First-principles data

Within r²SCAN, a Ce atom occupying a Pb lattice site in ordered PbZr0.5Ti0.5O3 (R3m) (Wyckoff 3a site, 9-fold coordinated by O, mean neighbour distance 2.77 Å) is found to have a nearest-neighbour distance d$_{NN}$ of Ce (neighbour: O), charge +2 of 2.28 Å, an off-center distance of the Ce dopant, charge state +2 of 0.19 Å, a nearest-neighbour distance d$_{NN}$ of Ce (neighbour: O), charge +1 of 2.49 Å and an off-center distance of the Ce dopant, charge state +1 of 0.11 Å. Within transition-state theory on ωB97M-V//r2SCAN+rVV10, the reaction N-H* + HfCl4 → N-HfCl3* + HCl on amorphous Si2N2O with 1.7 NH2, 3.4 OH and 3.4 NH per nm² (1.18 nm² cell, gas at 10 Pa) (remark: r2SCAN+rVV10 missed its lab check on sticking probabilities; a lower path may exist; includes a surface proton's move; its edge-sharing tetrahedra may be unusually reactive; one patch of a glass that a learned potential made; the slab has a lower form; with estimated vibrations) is found to have a log10 k$_{fwd}$ (k$_{fwd}$ in s⁻¹, adsorbed reactant) at 250 °C of -3.4. An O atom (bonded to 3 Ru of the surface) of reacted N2O (split into N2 (on Ru) and O (on Ru)) on O-precovered Ru(0001) (0.25 ML, hcp sites, 2×2) (coverage 0.99 per nm²) was studied in PBEsol ΔSCF on r2SCAN+rVV10 geometries (remark: other products may be lower), where its O 1s BE (vs. E$_{F}$, one-point calibration to experiment) equals 530.29 eV. The reaction Hf(OtBu)4 → Hf(OtBu)3* + OtBu* (Hf(OtBu)4 = tetrakis(tert-butoxo)hafnium) at a full inhibitor layer of butanal (bound by butanal → C4H7O* + ½ H2; 4.0 per nm²) on pristine W(110) (1.48 nm² cell, gas at 10 Pa) was studied in transition-state theory on optB88-vdW//r2SCAN+rVV10 (remark: not checked against measurements; from a constrained structure, not a true saddle; the final products' energy is unknown; with estimated vibrations), where its common logarithm of the net per-site reaction rate in s⁻¹ at 150 °C, competition from other reactions ignored equals -58.1, its common logarithm of the net per-site reaction rate in s⁻¹ at 250 °C, competition from other reactions ignored equals -48.4 and its common logarithm of the net per-site reaction rate in s⁻¹ at 350 °C, competition from other reactions ignored equals -41.8.